Within optB88-vdW//rev-vdW-DF2, the reaction HI* + O* → OH* + I* on Al-terminated θ-CuAl2(001) (remark: the same calculation in rev-vdW-DF2 missed its lab check) is found to have an activation energy relative to the separately adsorbed reactants of 0.13 eV. the reaction MoCp2* + O* → Mo(cyclo[CCHCHCHCH])(Cp)* + OH* on Mo(321) was studied in optB88-vdW//rev-vdW-DF2 (remark: the same calculation in rev-vdW-DF2 missed its lab check; the barrier may be far too high, as the path may not begin at the reactant's lowest pose), where its activation energy relative to the separately adsorbed reactants equals 1.78 eV. the reaction MoH2Cp2* + H* → MoHCp2* + H2* on Si-terminated hexagonal MoSi2(10-11) was studied in r2SCAN+rVV10//rev-vdW-DF2 (remark: the same calculation in rev-vdW-DF2 missed its lab check), where its activation energy relative to the separately adsorbed reactants equals 0.89 eV. the reaction of surface-bound MoONCl with one hydrogen adatom that leaves MoON and HCl adsorbed on the Mo/N-terminated (001) face of beta-phase Mo2N was studied in RPBE//rev-vdW-DF2 (remark: only an estimate, as no saddle converged), where its activation energy relative to the separately adsorbed reactants equals 2.58 eV. CH3C(C)CHC(CH2)CH2* + O* -> CH3C(C)CC(CH2)CH2* + OH* on Ru (10-15) was studied in r2SCAN+rVV10//rev-vdW-DF2 (remark: the same calculation in rev-vdW-DF2 missed its lab check), where its activation energy relative to the separately adsorbed reactants equals 1.72 eV. Within r2SCAN+rVV10//rev-vdW-DF2, CH3CH(CH)NC(CH3)NCH(CH3)CH3* + O* -> CH3CH(CH)NC(CH3)NCH(CH2)CH3* + OH* on Co (0001) (remark: the same calculation in rev-vdW-DF2 missed its lab check; its magnetic state may differ from rev-vdW-DF2's) is found to have an activation energy relative to the separately adsorbed reactants of 1.13 eV. Within rev-vdW-DF2, NH(ads) + O(ads) → OH(ads) + N(ads) on Si-terminated NbSi2(10-12) (remark: this method missed its lab check; the surface itself rearranges) is found to have an activation energy relative to the separately adsorbed reactants of 1.09 eV. Within RPBE//rev-vdW-DF2, the reaction ScCp2Cl* + Al(N(CH3)2)2* → ScCp2* + Al(N(CH3)2)2Cl* on Al/Sc-terminated Al3Sc(111) is found to have an activation energy relative to the separately adsorbed reactants of 1.16 eV. Within RPBE//rev-vdW-DF2, the reaction Al(N(CH3)2)* + H* → Al* + HN(CH3)2* on Al-terminated RuAl(100) is found to have an activation energy relative to the separately adsorbed reactants of 1.81 eV. the reaction NH2* + O* → NH* + OH* on Si-terminated NiSi2(111) was studied in rev-vdW-DF2 (remark: this method missed its lab check), where its activation energy relative to the separately adsorbed reactants equals 0.24 eV. the surface reaction AlH3Cl* + Rh(CO)2* ⟶ RhH(CO)2* + AlH2Cl* on the Al/Rh-terminated RhAl(110) slab was studied in rev-vdW-DF2 (remark: this method missed its lab check; the saddle has no imaginary mode on a rigid slab), where its activation energy relative to the separately adsorbed reactants equals 1.09 eV. the reaction Al(CH3CH(CH2)CH3)3* + CoCl2* → Al(CH3CH(CH2)CH3)3Cl* + CoCl* on Al/Co-terminated CoAl(110) was studied in rev-vdW-DF2 (remark: this method missed its lab check; the program warned about an electronic state; only an estimate, as no saddle converged; the top lies below the separated reactants or products), where its activation energy relative to the separately adsorbed reactants equals -0.05 eV. Within r2SCAN+rVV10//rev-vdW-DF2, Ti(CH3CH(CH2)CH3)Cl3* + H* → TiCl3* + CH3CH(CH3)CH3* on the Al-terminated Al3Ti(110) surface (remark: the same calculation in rev-vdW-DF2 missed its lab check) is found to have an activation energy relative to the separately adsorbed reactants of 0.81 eV. Within r2SCAN+rVV10//rev-vdW-DF2, the reaction SiF* + H* → HF* + Si* on W(110) (remark: the same calculation in rev-vdW-DF2 missed its lab check; a lower path, on which other bonds change too, may exist) is found to have an activation energy relative to the separately adsorbed reactants of 2.86 eV. the reaction NiCl2* + SiCl3* → NiCl* + SiCl4* on Ni-terminated δ-Ni2Si(100) (axes b < a < c) was studied in optB88-vdW//rev-vdW-DF2 (remark: the same calculation in rev-vdW-DF2 missed its lab check; further bonds break past the saddle), where its activation energy relative to the separately adsorbed reactants equals 1.04 eV. Within r2SCAN+rVV10//rev-vdW-DF2, CH2CH(CH2)O* + O* -> CH2CH(CH)O* + OH* on Ir (211) (remark: the same calculation in rev-vdW-DF2 missed its lab check) is found to have an activation energy relative to the separately adsorbed reactants of 1.73 eV. CH2CH* + O* -> C2H2* + OH* on Ni (111) was studied in r2SCAN+rVV10//rev-vdW-DF2 (remark: the same calculation in rev-vdW-DF2 missed its lab check), where its activation energy relative to the separately adsorbed reactants equals 0.98 eV. Within RPBE//rev-vdW-DF2, the reaction Al(CH3)2ClF* + TiF3* → Ti(CH3)F3* + Al(CH3)ClF* on Al-terminated γ-TiAl(110) (remark: may include the slab's own magnetism; the saddle is only one stage's, and another may be higher; the barrier may be too low, as DFT didn't follow the whole path; DFT didn't follow the whole path) is found to have an activation energy relative to the separately adsorbed reactants of 0.93 eV. the reaction ZrCl4* + SiH3* → ZrCl3* + SiH3Cl* on Si-terminated ZrSi2(021) (axes c < a < b) was studied in RPBE//rev-vdW-DF2 (remark: the saddle has no imaginary mode on a rigid slab), where its activation energy relative to the separately adsorbed reactants equals 1.01 eV. Within rev-vdW-DF2, Rh(CH2CHCH2)(CO)2* + O* -> Rh(CH2CHCH2)(CO)* + CO2* on Rh (111) (remark: this method missed its lab check; the path may rise further; only an estimate, as no saddle converged) is found to have an activation energy relative to the separately adsorbed reactants of 1.68 eV. Within optB88-vdW//rev-vdW-DF2, the reaction Cu(hfac)(cod)* + H* → Cu(cod)* + Hhfac* on Cu(111) (Hhfac: hexafluoroacetylacetone (enol), cod: 1,5-cyclooctadiene, hfac: hexafluoroacetylacetonate) (remark: the same calculation in rev-vdW-DF2 missed its lab check; DFT didn't follow the whole path) is found to have an activation energy relative to the separately adsorbed reactants of 0.67 eV. Within RPBE//rev-vdW-DF2, the step in which adsorbed Al(C2H5)2 and adsorbed Ta(CH3)3Cl2 react to give adsorbed Al(C2H5)2Cl and adsorbed Ta(CH3)3Cl on Al-terminated Al3Ta(110) (remark: an adsorbed state has a lower form, perhaps behind a barrier; a lower minimum lies just before the saddle) is found to have an activation energy relative to the separately adsorbed reactants of 0.16 eV. Within rev-vdW-DF2, the reaction H2* + Cl* → HCl* + H* on Si-terminated Mo3Si(110) (remark: this method missed its lab check; the top lies below the separated reactants or products) is found to have an activation energy relative to the separately adsorbed reactants of 1.01 eV. Within optB88-vdW//rev-vdW-DF2, the surface step Co(CH2CHCH2)* + H* → Co* + CH3CHCH2* on the Co/Si-terminated CoSi(100) surface (remark: the same calculation in rev-vdW-DF2 missed its lab check; the saddle is only one stage's, and another may be higher; DFT didn't follow the whole path; the saddle is mainly another motion than the bond's breaking) is found to have an activation energy relative to the separately adsorbed reactants of 0.88 eV.